Crystal	Symmetry	Case	Method	Remark	Result
AgGa3Al	P63mc	(10-10) surface, 5.1 Å film	HSE	doubtful	density of states N(E) averaged over approximately E<sub>F</sub> ± 0.2 eV 0.309 states/eV per atom
RbK3Na2As2	P3m1	(11-20) surface, 10.6 Å film	DFT-LDA	-	calculated energy gap 0.16 eV
InGa<sub>3</sub>N<sub>2</sub>As<sub>2</sub>	P3m1	neutral indium monovacancy, simulation box of 32 atoms	r²SCAN	doubtful: the moment doesn't fit the electron count, so bands are partly filled on this k-mesh	total spin magnetic moment of the cell 0.668 μ_B; largest local spin magnetic moment μ<sub>spin</sub> 0.114 μ_B
Zr4CoAg	P4/mmm	-	EAM (force field)	-	Voigt–Reuss–Hill shear modulus 30.97 GPa; aggregate Young's modulus Y (VRH) 84.77 GPa; elastic constant C<sub>11</sub> 140.1 GPa; elastic constant C<sub>12</sub> 82.71 GPa; elastic constant C<sub>13</sub> 102.5 GPa; elastic constant C<sub>33</sub> 114.4 GPa
ZrTi<sub>3</sub>Co<sub>4</sub>Ge<sub>4</sub>	Cm	-	HSE	-	formation energy from the elements -0.42 eV/atom
CaYAu<sub>2</sub>Ga<sub>4</sub>	Amm2	zirconium incorporated on the calcium sublattice, 1/4 substitution	r²SCAN	-	density of states N(E) averaged over approximately E<sub>F</sub> ± 0.4 eV 0.296 states/eV per atom
Mn2Ag2AlS6	-	(010) film, about 10 Å thick (on the ordered crystal's own axes), with Se for the outermost S	HSE	doubtful: the cells may be in different spin or electronic states, so their differences needn't come from the stated change	calculated energy gap 0.65 eV
PtTe	-	(101)-oriented film, thickness ≈ 14 Å, Se substituted for the outermost Te	BEEF-vdW	-	conduction band minimum below the vacuum level 5.27 eV
H<sub>2</sub>Cd<sub>2</sub>O<sub>3</sub>	P-3m1	isolated sheet, 1-layer	HSE06+D3	-	conduction band minimum below the vacuum level 2.21 eV
Pt<sub>3</sub>NiO<sub>8</sub>	-	isolated sheet	GGA-PBEsol	-	lattice parameter a 6.074 Å; separation of the outermost nuclei along the surface normal 1.959 Å
niobium subcarbide	P-3m1	(10-10)-oriented surface, d<sub>slab</sub> = 13.5 Å	r²SCAN	-	density of states N(E) averaged over approximately E<sub>F</sub> ± 0.2 eV 0.537 states/eV per atom
Pd<sub>8</sub>AuSn<sub>6</sub>	R-3	(11-20)-oriented surface, d<sub>slab</sub> = 7.8 Å	PET-OMat-S (machine-learned potential)	-	surface energy γ 0.98 J/m2